Relaxed structures from a DFT study of Sn on Si's site at the Si core of the 90° Shockley partial in SiC (F-43m)

They can include metastable forms and reference structures, such as a clean host or a free molecule. Learned potentials proposed many of the starting structures, and made any amorphous part.

The defect in the dipole's cell (C288Si287Sn), relaxed in r2SCAN:
576
Lattice="15.0888 -15.1411 0.0158 16.9147 15.1411 -0.0209 0 0 12.3218" pbc="T T T"
Si 17.452 -12.283 0.011
C 12.055 -10.418 0.011
Si 13.837 -9.781 0.01
C 8.446 -7.881 0.017
C 13.826 -7.886 0.007
Si 15.611 -7.255 0.005
C 15.65 -5.364 0.005
C 20.928 -5.377 0.005
Si 22.7 -4.784 0.022
Si 6.57 -4.71 0.013
Si 17.437 -4.733 0.002
C 22.754 -2.899 0.023
C 27.842 -2.917 0.008
C 6.345 -2.847 0.012
C 12.216 -2.829 0.001
C 17.545 -2.844 0
Si 2.855 -2.195 0.013
Si 14.049 -2.2 0.002
C 2.604 -0.306 0.031
C 14.299 -0.315 0.003
Si 0.802 0.321 0.004
Si 6.002 0.404 0.014
C 16.278 2.211 -0.003
C 27.266 2.157 0.006
Si 18.079 2.842 -0.006
Si 29.042 2.827 -0.006
Si 12.821 2.894 -0.002
C 18.15 4.731 0.001
C 23.549 4.683 0.029
C 12.865 4.762 0.004
Si 25.352 5.331 0.005
Si 14.627 5.376 0.002
Si 19.946 5.352 0.005
C 9.338 7.245 -0.004
C 19.959 7.246 0.003
C 14.633 7.253 0.005
Si 11.103 7.853 0.018
Si 16.397 7.886 0
Si 21.746 7.878 0.008
C 11.08 9.715 0.047
C 16.357 9.773 -0.004
C 21.71 9.769 -0.002
Si 12.825 10.355 0.006
Si 18.12 10.407 -0.006
C 18.017 12.296 -0.014
Si 14.466 12.906 -0.017
Si 10.913 0.487 0.138
Si 23.544 2.757 0.066
Si 24.523 -2.323 0.17
C 25.056 -0.499 0.607
Si 8.8 0.551 1.173
C 26.589 -0.494 1.317
C 13.05 -12.937 1.547
C 14.738 -10.408 1.549
C 20.025 -10.356 1.532
Si 16.505 -9.771 1.547
C 11.135 -7.893 1.549
C 16.493 -7.885 1.545
C 21.774 -7.876 1.537
Si 12.934 -7.259 1.549
Si 23.545 -7.291 1.549
Si 18.262 -7.248 1.543
C 12.975 -5.357 1.549
C 18.295 -5.367 1.543
C 7.556 -5.29 1.547
Si 20.069 -4.75 1.545
Si 9.403 -4.699 1.54
Si 14.78 -4.731 1.547
C 20.153 -2.867 1.539
C 14.892 -2.838 1.549
Si 16.705 -2.203 1.539
C 22.173 -0.38 1.489
C 16.941 -0.317 1.526
Si 18.764 0.313 1.498
Si 30.169 0.31 1.512
C 3.253 2.232 1.534
C 13.647 2.217 1.54
C 18.961 2.201 1.528
C 8.45 2.353 1.471
Si 15.424 2.849 1.539
Si 20.795 2.806 1.534
Si 4.971 2.918 1.518
Si 10.203 2.957 1.524
C 15.493 4.735 1.542
C 20.846 4.71 1.543
C 26.244 4.665 1.54
C 10.221 4.802 1.536
Si 6.693 5.409 1.507
Si 11.99 5.383 1.543
Si 17.272 5.367 1.541
C 17.286 7.257 1.541
C 22.668 7.253 1.55
Si 13.746 7.873 1.547
Si 19.066 7.888 1.541
C 13.711 9.749 1.549
C 19.032 9.784 1.538
Si 15.458 10.394 1.537
Si 20.809 10.428 1.538
C 15.364 12.279 1.525
Si 17.1 12.929 1.526
C 16.881 14.82 1.52
Si 14.811 -12.297 1.551
Si 11.133 -9.808 1.553
Si 7.547 -7.23 1.559
C 23.542 -5.443 1.558
Si 25.291 -4.837 1.625
C 3.787 -2.815 1.569
C 9.549 -2.811 1.604
Si 21.927 -2.27 1.553
Si 26.964 -2.329 1.555
Si 11.391 -2.171 1.556
Si 5.558 -2.144 1.58
C 5.314 -0.25 1.612
C 11.761 -0.307 1.592
Si 3.465 0.346 1.566
Si 13.504 0.325 1.56
Si 26.268 2.727 1.553
Si 22.654 5.329 1.568
C 11.988 7.245 1.556
C 25.262 -2.994 1.715
C 24.383 2.108 1.657
Si 23.921 0.233 1.87
C 9.088 -0.272 2.888
C 29.274 -0.338 3.012
Si 21.342 0.27 3.019
Si 27.399 0.264 2.964
Si 7.574 2.961 3.016
C 7.576 4.812 3.043
C 15.71 -12.927 3.09
Si 17.459 -12.285 3.093
C 12.051 -10.427 3.089
C 17.393 -10.401 3.087
Si 13.835 -9.786 3.088
Si 19.146 -9.755 3.081
C 8.445 -7.885 3.097
C 13.827 -7.891 3.087
C 19.131 -7.884 3.082
Si 15.611 -7.257 3.085
Si 20.894 -7.27 3.079
Si 10.247 -7.248 3.094
C 15.652 -5.368 3.084
C 20.904 -5.413 3.084
C 10.278 -5.335 3.093
Si 22.67 -4.843 3.091
Si 12.099 -4.715 3.096
Si 17.437 -4.734 3.082
Si 6.654 -4.634 3.093
C 22.677 -3.017 3.089
C 27.845 -2.904 3.103
C 12.208 -2.815 3.116
C 17.543 -2.846 3.08
C 6.649 -2.666 3.085
Si 2.846 -2.198 3.097
Si 14.048 -2.196 3.099
Si 19.331 -2.221 3.076
Si 8.633 -2.109 3.058
C 2.612 -0.306 3.09
C 14.303 -0.31 3.112
C 19.549 -0.333 3.056
Si 0.815 0.323 3.073
Si 10.865 0.345 3.09
Si 16.109 0.324 3.085
C 11.014 2.237 3.058
C 16.286 2.212 3.077
C 21.658 2.158 3.097
C 27.242 2.162 3.066
C 5.819 2.358 3.064
Si 18.087 2.842 3.073
Si 29.031 2.816 3.061
Si 12.79 2.854 3.075
C 12.845 4.735 3.082
C 18.158 4.736 3.078
C 23.546 4.682 3.13
Si 25.352 5.327 3.087
Si 9.341 5.403 3.072
Si 14.617 5.362 3.082
Si 19.956 5.359 3.083
C 14.626 7.244 3.085
C 9.337 7.255 3.081
C 19.976 7.265 3.08
Si 11.106 7.848 3.101
Si 16.393 7.881 3.081
Si 21.771 7.907 3.085
C 11.089 9.7 3.129
C 16.355 9.768 3.078
C 21.762 9.831 3.075
Si 12.824 10.358 3.095
Si 18.117 10.405 3.076
C 18.011 12.294 3.071
Si 14.46 12.915 3.057
Si 6.004 0.506 3.211
Si 23.532 2.758 3.186
Si 24.357 -2.347 3.267
C 23.845 -0.512 3.732
Si 8.099 0.514 4.246
C 22.306 -0.5 4.404
C 26.731 -0.381 4.549
C 8.434 2.324 4.546
C 13.036 -12.942 4.623
Si 14.805 -12.303 4.628
C 14.734 -10.413 4.628
C 20.026 -10.36 4.629
Si 11.153 -9.789 4.632
Si 16.503 -9.775 4.627
C 11.148 -7.887 4.629
C 16.49 -7.888 4.625
C 21.776 -7.875 4.62
Si 12.942 -7.257 4.628
Si 18.259 -7.252 4.622
Si 23.545 -7.281 4.637
Si 7.546 -7.231 4.638
C 12.986 -5.361 4.627
C 18.291 -5.374 4.623
C 23.543 -5.427 4.644
C 7.554 -5.299 4.634
Si 20.063 -4.763 4.622
Si 9.374 -4.67 4.629
Si 14.787 -4.733 4.626
C 20.14 -2.89 4.62
C 3.804 -2.83 4.624
C 14.906 -2.844 4.628
C 9.416 -2.737 4.643
Si 21.909 -2.327 4.611
Si 26.957 -2.273 4.633
Si 16.711 -2.204 4.623
Si 5.576 -2.142 4.628
C 16.944 -0.318 4.621
Si 3.413 0.336 4.646
Si 13.44 0.339 4.647
Si 18.746 0.317 4.602
Si 30.148 0.307 4.572
C 3.251 2.23 4.621
C 13.636 2.221 4.62
C 18.95 2.207 4.617
Si 15.423 2.847 4.616
Si 20.776 2.821 4.621
Si 26.338 2.806 4.638
Si 4.975 2.913 4.618
Si 10.192 2.901 4.596
C 15.492 4.735 4.621
C 20.84 4.722 4.627
C 26.28 4.71 4.623
C 10.213 4.767 4.607
Si 22.648 5.343 4.65
Si 6.695 5.407 4.593
Si 11.982 5.37 4.625
Si 17.274 5.366 4.619
C 11.985 7.235 4.637
C 17.288 7.256 4.62
C 22.665 7.261 4.631
Si 13.745 7.866 4.627
Si 19.069 7.887 4.62
C 13.713 9.74 4.628
C 19.035 9.781 4.614
Si 15.458 10.395 4.617
Si 20.814 10.424 4.615
C 15.362 12.285 4.605
Si 17.101 12.93 4.605
C 16.882 14.823 4.585
Si 25.299 -4.826 4.683
C 25.276 -2.974 4.74
Si 11.314 -2.157 4.657
C 5.158 -0.28 4.68
C 11.577 -0.271 4.694
C 24.556 2.142 4.742
Si 24.987 0.259 4.955
C 7.824 -0.282 5.959
Si 21.516 0.262 6.048
Si 8.327 -2.137 6.096
C 19.638 -0.336 6.102
C 29.356 -0.341 6.127
Si 27.564 0.262 6.082
C 21.691 2.16 6.138
C 5.87 2.26 6.142
Si 7.584 2.937 6.099
C 7.575 4.794 6.126
Si 9.342 5.388 6.146
C 18.027 12.298 6.147
Si 14.464 12.906 6.144
C 15.706 -12.928 6.17
Si 17.454 -12.285 6.171
C 12.057 -10.423 6.172
C 17.393 -10.397 6.167
Si 13.838 -9.784 6.17
Si 19.145 -9.739 6.16
C 8.446 -7.881 6.179
C 13.83 -7.89 6.168
C 19.136 -7.866 6.162
Si 15.613 -7.257 6.166
Si 10.248 -7.248 6.165
Si 20.904 -7.249 6.16
C 15.655 -5.367 6.166
C 20.928 -5.377 6.166
C 10.282 -5.334 6.152
Si 22.7 -4.784 6.182
Si 6.603 -4.692 6.173
Si 12.102 -4.721 6.163
Si 17.44 -4.733 6.163
C 22.754 -2.899 6.184
C 27.84 -2.918 6.169
C 6.527 -2.8 6.168
C 12.213 -2.828 6.161
C 17.551 -2.844 6.161
Si 2.872 -2.194 6.173
Si 14.05 -2.2 6.163
Si 19.345 -2.219 6.152
C 2.609 -0.308 6.192
C 14.298 -0.315 6.163
Si 0.805 0.321 6.165
Si 16.097 0.324 6.151
Si 6.047 0.364 6.175
C 16.279 2.212 6.158
C 27.266 2.156 6.167
C 11.069 2.345 6.152
Si 18.08 2.844 6.155
Si 23.544 2.758 6.227
Si 29.043 2.825 6.155
Si 12.823 2.897 6.159
C 18.153 4.735 6.162
C 23.549 4.684 6.19
C 12.865 4.764 6.165
Si 25.352 5.331 6.166
Si 14.628 5.377 6.163
Si 19.95 5.357 6.166
C 9.338 7.242 6.157
C 14.634 7.255 6.166
C 19.967 7.255 6.164
Si 11.102 7.851 6.179
Si 16.399 7.888 6.161
Si 21.757 7.89 6.169
C 11.079 9.714 6.208
C 16.361 9.774 6.157
C 21.732 9.792 6.158
Si 12.824 10.354 6.167
Si 18.125 10.41 6.155
Si 24.523 -2.323 6.331
Si 10.914 0.499 6.299
C 25.056 -0.5 6.768
Si 8.81 0.509 7.327
C 26.588 -0.494 7.478
C 9.423 -2.732 7.59
C 8.444 2.323 7.624
C 13.05 -12.938 7.708
Si 14.811 -12.298 7.711
C 14.738 -10.409 7.71
C 20.027 -10.361 7.688
Si 11.135 -9.812 7.711
Si 16.505 -9.772 7.707
C 11.138 -7.9 7.704
C 16.493 -7.885 7.706
C 21.773 -7.875 7.695
Si 12.937 -7.262 7.707
Si 23.545 -7.291 7.709
Si 7.548 -7.229 7.721
Si 18.262 -7.248 7.703
C 12.98 -5.361 7.704
C 18.296 -5.367 7.704
C 23.541 -5.444 7.719
C 7.555 -5.294 7.71
Si 20.069 -4.75 7.706
Si 9.377 -4.666 7.666
Si 14.784 -4.732 7.704
C 20.154 -2.866 7.7
C 3.822 -2.81 7.718
C 14.901 -2.84 7.702
Si 21.927 -2.27 7.714
Si 26.963 -2.33 7.716
Si 11.358 -2.154 7.683
Si 16.71 -2.204 7.697
Si 5.611 -2.14 7.733
C 22.173 -0.38 7.65
C 11.759 -0.3 7.75
C 16.942 -0.317 7.686
Si 3.473 0.345 7.722
Si 13.504 0.328 7.719
Si 18.765 0.313 7.658
Si 30.169 0.31 7.672
C 3.256 2.231 7.692
C 13.647 2.219 7.7
C 18.962 2.202 7.689
Si 26.268 2.726 7.714
Si 20.795 2.807 7.694
Si 4.976 2.91 7.673
Si 10.197 2.947 7.684
Si 15.425 2.85 7.7
C 15.494 4.737 7.702
C 20.847 4.712 7.704
C 26.244 4.665 7.701
C 10.217 4.796 7.698
Si 22.655 5.331 7.729
Si 6.692 5.41 7.663
Si 11.987 5.38 7.704
Si 17.274 5.369 7.701
C 11.987 7.243 7.716
C 17.289 7.26 7.702
C 22.669 7.255 7.711
Si 13.745 7.872 7.707
Si 19.07 7.892 7.702
C 13.71 9.748 7.709
C 19.039 9.788 7.698
Si 15.458 10.394 7.697
Si 20.82 10.433 7.698
C 15.364 12.279 7.684
Si 17.1 12.929 7.683
C 16.88 14.82 7.678
Si 25.29 -4.838 7.786
C 5.33 -0.253 7.771
C 24.383 2.108 7.818
C 25.262 -2.995 7.876
Si 23.92 0.233 8.031
C 9.089 -0.269 9.061
Si 27.399 0.264 9.125
C 15.71 -12.927 9.249
C 12.052 -10.427 9.25
C 17.393 -10.401 9.246
Si 13.835 -9.786 9.248
Si 19.146 -9.754 9.238
C 13.827 -7.891 9.247
C 19.131 -7.883 9.241
Si 15.611 -7.258 9.245
Si 20.894 -7.269 9.239
Si 10.247 -7.247 9.237
C 15.652 -5.368 9.244
C 20.904 -5.412 9.245
C 10.278 -5.333 9.214
Si 12.1 -4.715 9.24
Si 17.437 -4.734 9.243
C 12.211 -2.815 9.236
C 17.543 -2.846 9.24
Si 2.847 -2.198 9.244
Si 14.05 -2.196 9.241
Si 19.331 -2.221 9.238
Si 8.631 -2.106 9.152
C 2.612 -0.306 9.244
C 19.549 -0.333 9.217
C 29.274 -0.338 9.172
Si 0.814 0.323 9.23
Si 16.11 0.324 9.245
Si 21.342 0.271 9.179
C 11.014 2.237 9.219
C 16.286 2.212 9.238
C 27.242 2.162 9.226
C 5.813 2.365 9.226
Si 18.087 2.842 9.234
Si 29.031 2.816 9.222
Si 12.789 2.854 9.236
Si 7.569 2.967 9.165
C 12.845 4.734 9.243
C 18.159 4.736 9.239
C 7.573 4.817 9.197
Si 25.352 5.327 9.248
Si 9.34 5.403 9.232
Si 14.616 5.362 9.242
Si 19.956 5.359 9.244
C 14.626 7.243 9.245
C 9.337 7.256 9.242
C 19.976 7.266 9.242
Si 16.393 7.881 9.242
Si 21.772 7.907 9.247
C 16.355 9.769 9.237
C 21.762 9.832 9.239
Si 18.118 10.406 9.234
C 18.011 12.294 9.221
Si 14.46 12.915 9.217
Si 17.459 -12.284 9.251
C 8.445 -7.885 9.258
Si 22.67 -4.843 9.252
Si 6.655 -4.632 9.257
C 22.677 -3.017 9.25
C 27.845 -2.904 9.263
C 6.65 -2.665 9.263
C 14.304 -0.31 9.269
Si 10.866 0.346 9.252
C 21.659 2.158 9.257
Si 23.533 2.758 9.347
C 23.546 4.682 9.29
Si 11.106 7.848 9.262
C 11.089 9.7 9.29
Si 12.824 10.358 9.255
Si 24.357 -2.347 9.428
Si 6 0.513 9.369
C 23.845 -0.512 9.893
Si 8.089 0.556 10.393
C 9.537 -2.807 10.635
C 22.306 -0.5 10.565
C 26.732 -0.381 10.71
Si 30.149 0.307 10.732
C 8.432 2.357 10.693
C 16.883 14.823 10.744
C 13.036 -12.941 10.784
Si 14.805 -12.302 10.789
C 14.734 -10.412 10.79
C 20.024 -10.352 10.788
Si 11.152 -9.786 10.791
Si 16.503 -9.774 10.787
C 11.145 -7.88 10.783
C 16.49 -7.888 10.786
C 21.776 -7.873 10.78
Si 12.94 -7.254 10.785
Si 18.259 -7.252 10.782
Si 23.546 -7.28 10.797
Si 7.546 -7.23 10.8
C 12.981 -5.357 10.781
C 18.29 -5.374 10.784
C 23.544 -5.426 10.805
C 7.556 -5.293 10.797
Si 20.062 -4.764 10.783
Si 25.3 -4.825 10.844
Si 9.398 -4.697 10.757
Si 14.784 -4.731 10.784
C 20.139 -2.89 10.781
C 3.771 -2.832 10.774
C 14.899 -2.842 10.783
Si 21.909 -2.327 10.772
Si 26.958 -2.273 10.794
Si 11.353 -2.172 10.781
Si 16.708 -2.204 10.781
Si 5.525 -2.144 10.781
C 5.146 -0.273 10.835
C 11.585 -0.279 10.85
C 16.944 -0.318 10.781
Si 3.403 0.339 10.802
Si 13.443 0.336 10.806
Si 18.745 0.316 10.763
C 3.245 2.233 10.781
C 13.636 2.219 10.78
C 18.949 2.206 10.778
Si 15.422 2.846 10.777
Si 20.776 2.82 10.782
Si 26.338 2.806 10.799
Si 4.966 2.925 10.776
Si 10.191 2.908 10.755
C 15.491 4.733 10.781
C 20.839 4.721 10.788
C 26.28 4.71 10.784
C 10.215 4.772 10.768
Si 22.648 5.341 10.81
Si 6.694 5.409 10.752
Si 11.982 5.371 10.786
Si 17.272 5.364 10.78
C 11.986 7.237 10.798
C 17.285 7.254 10.781
C 22.665 7.26 10.792
Si 13.745 7.867 10.787
Si 19.065 7.884 10.781
C 13.713 9.741 10.788
C 19.028 9.777 10.774
Si 15.458 10.395 10.777
Si 20.804 10.419 10.774
C 15.363 12.285 10.763
Si 17.101 12.931 10.762
C 25.277 -2.974 10.901
C 24.557 2.142 10.903
Si 24.988 0.259 11.116
C 7.768 -0.106 12.119
Si 21.515 0.261 12.209
Si 27.565 0.263 12.243
C 15.704 -12.927 12.332
C 17.392 -10.396 12.329
Si 19.144 -9.737 12.323
C 19.136 -7.865 12.324
Si 10.248 -7.248 12.326
Si 20.905 -7.25 12.322
C 10.284 -5.337 12.312
Si 12.103 -4.721 12.323
Si 19.342 -2.219 12.313
Sn 8.353 -2.144 12.269
C 19.637 -0.336 12.263
C 29.358 -0.341 12.288
Si 16.097 0.323 12.313
C 21.69 2.159 12.299
C 5.852 2.287 12.305
C 11.066 2.339 12.312
Si 7.579 2.946 12.259
C 7.574 4.8 12.287
Si 9.342 5.391 12.307
